Simulation summary

BaMg2Pd in Cmcm, #63 | DFT (r2SCAN) | ΔEf: -0.43 eV/atom
AgScS2 in R3m, #160 | r2SCAN+rVV10 | low-frequency dielectric constant: 17.4
beta-Mg2P2O7 in C2/m | DFT (r2SCAN) | high-frequency dielectric constant ε∞: 2.63 | lowest optical phonon frequency at Γ: 68 cm⁻¹ | highest optical phonon frequency for q → 0 including the nonanalytic term: 1244 cm⁻¹
Ti4Hg2ON in P-3m1, #164 | DFT (r2SCAN) | density: 9.10 g/cm³ | energy above the lowest-energy combination of other phases: 43 meV atom⁻¹ | cohesive energy (E_coh): 4.68 eV/atom | density of states at the Fermi energy: 0.41 per eV per atom
Ag3O in P-31m, #162 | r2SCAN+rVV10 | solar absorption efficiency of a flat surface: 60 % | LSPR quality factor −ε′/ε″ (λ = 633 nm): 0.00 | reflectance R at λ = 633 nm: 39 % | reflectance difference between polarizations at 633 nm: 4 points
α-BiF3 | hybrid DFT (HSE06) | calculated Eg: 5.91 eV
sinhalite (MgAlBO4) | DFT (r2SCAN) | density: 3.47 g/cm³ | energy above the lowest-energy combination of other phases: -8 meV atom⁻¹ | cohesive energy (E_coh): 6.28 eV/atom [experiment: density 3.48 g/cm³ (sinhalite, single crystal, natural gem, some iron)]
Na3PO4 in Pnma | HSE06, on the structure from r2SCAN | ε∞ (HSE06): 2.19
TiRu3B in Pm-3m, #221 | DFT (r2SCAN) | ΔEf: -0.34 eV/atom
LuMgCo2B8 in Amm2, #38 | PBEsol, quasi-harmonic to first order | orientationally averaged linear TEC α at T = 300 K (GGA-PBEsol): 7.0 ppm/K | PBEsol mean coefficient of linear thermal expansion (CLTE) between 300 and 1000 K: 9.1 ppm/K | average Grüneisen parameter at 300 K (PBEsol): 1.41 | thermal pressure coefficient αK_T at 300 K (PBEsol): 4.39 MPa/K
CaBe2Ge2 in I4/mmm | r2SCAN+rVV10 | ΔEf: -0.31 eV/atom
Tl2GeAs2S6 in P-3, #147 | rev-vdW-DF2 | ΔEf: -0.29 eV/atom
Fe3AlH in Pm-3m, #221 | DFT (r2SCAN) | average volume per atom: 10.2 Å3/atom
CaGaSnH in P3m1, #156 | r2SCAN+rVV10 | hole effective mass in the heaviest direction: 0.57 m0 | vertical energy spacing from the valence band edge to the next band below: 0.00 eV | minimum energy separation to the next conduction band for states near the CBM: 0.69 eV | closest approach in energy of the top valence band to the next lower band around the VBM: 0.00 eV | average effective mass of the heavier carrier: 0.30 m0 | contrast in directionality between electrons and holes: 7.2
BaPoO3 in P4/mbm | r2SCAN with spin-orbit coupling | Eg (r2SCAN+SOC): 0.85 eV
PtCdIn in F-43m, #216, compare: mixture | BEEF-vdW against the same mixture | BEEF-vdW energy relative to the mixture of competing phases: 15 meV atom⁻¹
CaHgSn in P63mc, #186 | DFT (r2SCAN) | spin polarization of the current (negative for minority spin): 0.0 % | lowest plasma frequency ωp along any direction: 1.09 eV | maximum directional plasma frequency ωp,max: 1.71 eV | electron mean free path–resistivity product λρ_0: 103.1 10⁻¹⁶ Ω m² | resistivity–mean free path product along the most favorable axis: 85.3 10⁻¹⁶ Ω m² | ρλ along the worst axis: 177.2 10⁻¹⁶ Ω m²
Sr2AcGa2N3 in I4/mmm | DFT (r2SCAN) | total magnetic moment per atom: 0.00 μB per atom
CaLu2H4O2 in Imm2 | DD-r2SCANH with spin-orbit coupling | DD-r²SCANH direct–fundamental gap difference Eg,dir − Eg: 0.00 eV
HfSeS2 in Pm, #6 | r2SCAN+rVV10 | average volume per atom: 21.4 Å3/atom
Ta2V3Ga in P63/mmc, #194 | DFT (r2SCAN) | average volume per atom: 14.9 Å3/atom
MgZrGe in Pnma, #62 | DFT (r2SCAN) | ΔEf: -0.56 eV/atom
ZrBi2 in I4/mcm | DFT (r2SCAN) | average volume per atom: 26.7 Å3/atom
Hf10In3Sb3 in P-62m | r2SCAN, from the Fermi surface | ⟨ωp⟩: 2.35 eV